Calculated properties

At the r2SCAN+rVV10 level, the reaction Si3H8(g) → Si2H5* + SiH3* (dissociative adsorption) at the two atoms of one dimer (bare Ge and bare Ge) on otherwise chlorine-terminated Ge(001) 2x1 surface (2.56 nm² surface cell) (remark: not checked against measurements) shows an adsorption energy before reaction, E(adsorbed) − E(separated) of -0.90 eV and a reaction energy relative to the separated reactants, product at the best site found of -2.32 eV.
According to ωB97M-V//ωB97X-D3(BJ), gaseous Ge(O)H2 (name: dihydridooxogermanium) (remark: the ion is at best metastable) has a cation relaxation energy (E_relaxed − E_neutral geometry) of -0.28 eV.
According to a collision-limit estimate on CCSD(T)//PBE0-D3(BJ) with Lindemann falloff, the gas-phase reaction SiCl3OC(CH3)(CHC(CH3)(O)) → SiCl3OC(CH3)(CHCO) + CH3 (remark: not checked against measurements) has a log10(k_max / s⁻¹) at 300 °C in 100 Pa N₂, with k_max an upper bound on the rate constant of -13.7.
At the rev-vdW-DF2 level, O_S in free-standing monolayer 2H-MoS₂ under 4% biaxial tensile strain (remark: a lower bound, as the guest's own compounds aren't counted; not checked against measurements) shows a ΔE_f, neutral charge state, Mo-rich, O supplied by O₂ gas of -2.16 eV and a ΔE_f, neutral charge state, S-rich, O supplied by O₂ gas of -0.89 eV.